Simulation summary

At the PBEsol level, MgIrCoAl(1 1 0) in F-43m, #216 (t_film = 16.8 Å) shows a density of electronic states g(E) within roughly 0.2 eV on either side of the Fermi level of 0.787 states/eV per atom, a near-EF spin polarization of -35.15 % and a largest local magnetic moment (spin contribution) of 1.115 μ_B.
At the optB88-vdW level, the (100) surface of LaTaGe in P4/nmm (8.1 Å film) shows a density of electronic states g(E) within roughly 0.2 eV on either side of the Fermi level of 0.851 states/eV per atom.
At the HSE12s level, Ba₂In₃Bi₂(1 0 0) in C2/m, #12 (t_film = 5.8 Å) shows a density of electronic states g(E) within roughly 0.2 eV on either side of the Fermi level of 0.284 states/eV per atom.
At the PBEsol level, La₂Au₂Ga in P4/mbm, #127 shows a density of electronic states g(E) within roughly 0.2 eV on either side of the Fermi level of 0.717 states/eV per atom, a Voigt–Reuss–Hill shear modulus of 22.84 GPa, an aggregate Young's modulus Y (VRH) of 62.27 GPa, an elastic stiffness c11 of 88.12 GPa, an elastic stiffness c12 of 63.11 GPa and an elastic stiffness c13 of 69.78 GPa.
At the r2SCAN level, PtGeSb(0 1 0) in P2₁/c, #14 (t_film = 9.7 Å) shows a density of electronic states g(E) within roughly 0.2 eV on either side of the Fermi level of 0.439 states/eV per atom.
According to LDA, the (100) surface of CdCoOS in P4/nmm (11.2 Å film) has a density of electronic states g(E) within roughly 0.2 eV on either side of the Fermi level of 0.723 states/eV per atom, a near-EF spin polarization of -48.82 % and a largest local magnetic moment (spin contribution) of 2.064 μ_B.
At the BLYP level, Au₂CuZn₄(0001) in R-3m, #166 (t_film = 6.8 Å) (remark: doubtful) shows a density of electronic states g(E) within roughly 0.2 eV on either side of the Fermi level of 0.328 states/eV per atom.
At the r2SCAN level, HfTaNb(11-20) in P3m1, #156 (t_film = 4.7 Å) shows a density of electronic states g(E) within roughly 0.2 eV on either side of the Fermi level of 1.242 states/eV per atom.
At the PBEsol level, Li₃In₂(10-11) in R-3m, #166 (t_film = 3.9 Å) shows a density of electronic states g(E) within roughly 0.2 eV on either side of the Fermi level of 0.693 states/eV per atom.
At the HISS level, Y₆SbTe₃S₂(0 1 0) in C2/m, #12 (t_film = 12.3 Å) shows a density of electronic states g(E) within roughly 0.2 eV on either side of the Fermi level of 0.418 states/eV per atom.
At the SG4 level, PdNiSn in P2₁/m, #11 shows a density of electronic states g(E) within roughly 0.2 eV on either side of the Fermi level of 0.400 states/eV per atom.
According to HSE12s, Zr2Al3 in P4/m has a density of electronic states g(E) within roughly 0.2 eV on either side of the Fermi level of 0.439 states/eV per atom.